With r2SCAN+rVV10, we obtain for the band of the O-H stretch of hydrogen-bonded OH bonded to two Hf (one mode per cell) at the reacting site after the step OH* + MeSO3H → O3SMe* + H2O on hydroxylated monoclinic HfO2(-111), with 2.3 terminal OH and 2.3 bridging OH per nm² (1.3 nm² cell) (remark: such values missed their lab check in r2SCAN+rVV10; the product may have lower forms; rough for a hydrogen-bonded group) a Morse-estimated fundamental ν$_{01}$ of 3521 cm^-1.
With r2SCAN+rVV10, we obtain for the band of the symmetric N-H stretch of hydrogen-bonded NH2 bonded to Si (one mode per cell) at the reacting site after the step N-H* + HfCl4 → N-HfCl3* + HCl on β-Si$_3$N$_4$(10-10) with NH$_2$ and NH coverages of 4.5 and 4.5 nm⁻² (supercell cross-section 1.3 nm²) (remark: such values missed their lab check in r2SCAN+rVV10; the product may have lower forms; rough for a hydrogen-bonded group) a Morse-estimated fundamental ν$_{01}$ of 3289 cm^-1.